First-principles data

* beta-Si3N4 [P63/m, no. 176], germanium-carbon pair (Ge(Si)–C(Si)), charge +1, spin 1/2, about C1 symmetry, nucleus: Si with 4 N at 1.73 Å, 1.73 Å from the atom with the most spin: HSE06 (remark: the isotropic part lacks core polarization) smallest-magnitude principal value of the ²⁹Si hyperfine tensor 30.9 MHz, median-magnitude eigenvalue of A(²⁹Si) 31.7 MHz, largest-magnitude principal component of A(²⁹Si) 32.9 MHz
* 4H-SiC, titanium-chlorine pair (Ti(Si)–Cl(C)), 4H polytype, charge -1, spin 1, on the quasi-cubic site of C and the quasi-cubic site of Si, about Cs symmetry, nucleus: Si with 4 C at 1.82 to 1.94 Å, 2.69 Å from the atom with the most spin, mean of 2 alike: HSE06 (remark: the isotropic part lacks core polarization) smallest-magnitude principal value of the ²⁹Si hyperfine tensor -7.69 MHz, median-magnitude eigenvalue of A(²⁹Si) -8.01 MHz, largest-magnitude principal component of A(²⁹Si) -9.10 MHz
* Si, cobalt-tin pair (Co(i)–Sn(Si)), charge +1, spin 1, about C2v symmetry, nucleus: Si with 4 Si at 2.35 to 2.36 Å, 4.53 Å from the atom with the most spin, mean of 4 alike: HSE06 (remark: the isotropic part lacks core polarization) smallest-magnitude principal value of the ²⁹Si hyperfine tensor -3.55 MHz, median-magnitude eigenvalue of A(²⁹Si) -3.70 MHz, largest-magnitude principal component of A(²⁹Si) -5.31 MHz
* HfSiO4 [I41/amd], F on O's site next to Ti on Hf's site, charge 0, spin 1/2, about Cs symmetry, nucleus: Si with 4 O at 1.63 to 1.64 Å, 3.58 Å from the atom with the most spin: HSE06 (remark: the isotropic part lacks core polarization) smallest-magnitude principal value of the ²⁹Si hyperfine tensor -2.08 MHz, median-magnitude eigenvalue of A(²⁹Si) -2.16 MHz, largest-magnitude principal component of A(²⁹Si) -3.50 MHz